Calculated properties

When a 2D form of monoclinic HfVS$_{2}$Se$_{2}$ (C2/m) (2-layer-thick film) is calculated with r²SCAN+D3(BJ), the work function Φ is 6.05 eV.